- interstitial O2 molecule in 1:1:2 amorphous In-Ga-Zn oxide (ratio In:Ga:Zn), mean over sites beside voids: HSE06 (remark: a learned potential made the glass; not checked against measurements, and a related check on crystals missed) Ec − ε(0/-2) 0.55 eV, Ec − ε(0/-1) 0.58 eV, Ec − ε(-1/-2) 0.53 eV
- H-transfer step from adsorbed CH3CH2C to the Co(0001) surface, CH3CH2C* → CH3CHC* + H*: optB88-vdW//rev-vdW-DF2 (remark: not checked against measurements) reaction energy with each species adsorbed separately 0.12 eV
- OH on chlorinated monoclinic HfO2(-111) with 2.3 terminal and 6.9 bridging Cl per nm², coverage 0.76 per nm², intact: RPBE-D3//r²SCAN+rVV10 (remark: not checked against measurements; a bond of the surface opens) binding energy to the surface (negative if bound) -1.80 eV
- gas-phase reaction SiH3OCH(CH3)2 → SiH3OCHCH3 + CH3: RPBE//PBE0-D3(BJ) (remark: not checked against measurements) ΔrH(298 K) 311.6 kJ/mol
- clean Si(001)-(2×1) surface with rebonded SB step edges, reaction Ge2H6(g) → Ge2H5* + H* (dissociative adsorption) at two neighbouring rebonded atoms at a step's foot (bare Si and bare Si), 4.73 nm² cell: RPBE//r²SCAN+rVV10 (remark: r2SCAN+rVV10 missed its lab check on barriers; the steps were kept buckled, though a level form with spins is lower in some methods) TS energy vs. separated reactants 0.26 eV
- amorphous TiO2 surface with an OH density of 4.1 nm⁻², reaction C2H3O2* + H2O → AcOH + OH* at a full inhibitor layer of acetic acid (bound by AcOH + OH* → C2H3O2* + H2O; 4.1 per nm²), 1.46 nm² cell: r²SCAN+rVV10 (remark: this method missed its lab check on layers' densities and losses; includes a rearrangement of the surface; one patch of a glass that a learned potential made) surface reaction barrier starting from the adsorbed state 0.00 eV
- Mo(CO)6* + O* → Mo(CO)5* + CO2* on Mo(110): r²SCAN+rVV10//rev-vdW-DF2 (remark: this method puts whole depositions too far uphill) reaction energy with each species adsorbed separately 0.20 eV
- Cu (copper) [Fm-3m, No. 225], complex of an interstitial B atom and a substitutional P_Cu defect, 108-site supercell, 4.03 Å apart, sharing 1 host neighbour, B beside 6 Cu: r2SCAN (remark: not checked against measurements; the lone B has another site of nearly the same energy) pair binding energy (positive when binding is favorable) 0.023 eV
- amorphous InGaZnO4 (cooled at 3 K/ps), Ga atom (bonded to 5 O at 1.87 to 2.13 Å) (the lower in coupling of 2 such), defect-free, quenched sample 3: LAK on r²SCAN geometries (remark: such values missed their lab check; a learned potential made the glass) ⁷¹Ga quadrupolar coupling constant C_Q -15.8 MHz
- clean (0001) surface of ruthenium, reaction HfI4 → HfI3* + I* at a full inhibitor layer of acetylacetone (enol) (bound by Hacac → C5H7O2* + ½ H2; 2.5 per nm²), less one molecule per cell,, 1.57 nm² cell, gas at 10 Pa: transition-state theory on rev-vdW-DF2//r²SCAN+rVV10 (remark: not checked against measurements; from a constrained structure, not a true saddle; the inhibitors move aside, over an unknown barrier; with estimated vibrations) log10(k_rev/s⁻¹) at 250 °C 12.2, base-10 logarithm of the reactive sticking coefficient, 250 °C 0.0
- α-quartz SiO2(0001) with 9.7 geminal silanols per nm², surface O atom (bonded to H, and to F of the adsorbate; donating an H bond to O; 1.6 Å above the adsorbate-free surface's top heavy atom) beside reacted F2 (split into FHO (with OH from the slab, with no bond to the surface) and F (on Si)), coverage 0.70 per nm²: r²SCAN on r²SCAN+rVV10 geometries (remark: other products may be lower; less sure, as electrons probably drifted into a level that the hole pulls down) q_Bader(O) with the core hole (hole charge included) -0.33 e
- amorphous GaZnO_x (Ga/Zn = 1/1), O atom (bonded to 2 Ga; to 2 Ga and 1 Zn without the defect; 2.91 Å from the defect) at an O vacancy (charge +2; the missing O was bonded to 2 Ga and 2 Zn; nearest metals Ga at 2.5 Å, Zn at 2.6 Å, Zn at 3.0 Å, Ga at 3.1 Å and Zn at 3.1 Å): HSE06 on r²SCAN geometries (remark: such values missed their lab check; a learned potential made the glass) nuclear quadrupole coupling constant C_Q of ¹⁷O -5.39 MHz
- corundum (aluminium oxide), H interstitial complexed with Ca substituting for Al, charge 0, C1 symmetry, local vibrational mode: the 2nd highest of 2, a bend or wag of H across its bond to O: r2SCAN proportion of the vibrational mode's kinetic energy localised on the hydrogen of the defect 0.93, tilt of the defect H atom's oscillation direction away from the c-axis 51 °
- gaseous ZnCp, name: (cyclopentadienyl)zinc: ωB97X-D3(BJ) zero-point energy correction 2.267 eV
- the gas-phase dissociation SnMe2(OH)⁺ → SnMe2⁺ + OH: ωB97M-V//ωB97X-D3(BJ) (remark: not checked against measurements) energy change on dissociation at 0 K 3.86 eV
- pair of neutral Al and I atoms in vacuum, lowest electronic state found: scalar-relativistic r²SCAN highest occupied molecular orbital energy at a separation of 2 Å -5.04 eV, highest occupied molecular orbital energy at a separation of 2.2 Å -5.43 eV
- amorphous Ga2O3, Ga atom (bonded to 4 O and 1 H; to 4 O without the defect; 1.96 Å from the defect) at interstitial H (charge -1; as H on metal; nearest metals Ga at 1.6 Å, Ga at 2.0 Å, Ga at 2.7 Å, Ga at 2.8 Å and Ga at 3.2 Å): LAK on r²SCAN geometries (remark: such values missed their lab check; a learned potential made the glass; usually not the lowest form at this charge; the sign means little, as η is near 1) ⁷¹Ga quadrupolar coupling constant C_Q -14.5 MHz
- the B20 CoSi(001) / 15.6 O atoms per nm² / B20 CoSi(001) junction, listed from the bottom up, close-packed rows parallel: LDA + Landauer transport (remark: the same calculation in r2SCAN missed its lab check on sharp joins of pure metals; an idealized interface; sensitive to the cell, as the crystal has few channels; may not be converged; its magnetic state is unsure; a lower structure may exist) resistance–area product (RA) 100 fΩ m², mean electron reflection probability 88.7 %, Landauer–Büttiker conductance per unit area 0.008845 ×10¹⁵ S/m²
- gas-phase ion-pair formation e⁻ + TiEtCl3 → TiCl3⁻ + C2H5⁺ + e⁻: B2GP-PLYP-D3(BJ)//ωB97X-D3(BJ) (remark: not checked against measurements) minimum energy thermochemically required for the reaction at 0 K 8.33 eV
- amorphous InGaZnO_x (In/Ga/Zn molar ratio 5/1/6), O atom (bonded to 3 In and 1 Zn; 2.82 Å from the defect) at an O vacancy holding one H (charge +1; as H on metal; the missing O was bonded to 2 In and 2 Zn; nearest metals Zn at 1.9 Å, In at 2.0 Å, In at 2.2 Å, Zn at 2.4 Å and Zn at 3.0 Å): r2SCAN (remark: such values missed their lab check; a learned potential made the glass) nuclear quadrupole coupling constant C_Q of ¹⁷O -2.24 MHz, electric-field-gradient (EFG) asymmetry η 0.41
- gaseous InCl3(NMe3), name: trichloro(trimethylamine)indium: ωB97M-V without VV10//ωB97X-D3(BJ) molecular dipole moment 6.38 D
- non-crystalline Ta30Al45N25, melt-quenched: PBEsol (remark: a learned potential made the glass) N(EF) 0.37 states/(eV atom)
- (10-10) surface of AlN with one NH2 group bound to each outermost aluminum atom and one hydrogen atom to each outermost nitrogen atom, C atom (in C2H7AlN; bonded to 2 H, C and Al) of the adsorbed product of the step N-AlEt2* + NH3 → N-AlEt(NH2)* + C2H6 (earlier: AlEt3 monomer binds at N-H and loses Et as C2H6), coverage 1.08 per nm²: HSE06 ΔSCF on r²SCAN+rVV10 geometries (remark: not checked against measurements; the product may have lower forms) binding-energy shift ΔEB of the C 1s level relative to C with 2 H, C and Al as neighbors in gaseous Et3Al -1.50 eV
- gas-phase negative ion formation via e⁻ + CuF(NH2) → Cu(NH2) + F⁻: PBE0-D3(BJ)//ωB97X-D3(BJ) (remark: not checked against measurements; the double hybrid and the other functionals disagree) minimum energy thermochemically required for the reaction at 0 K 1.06 eV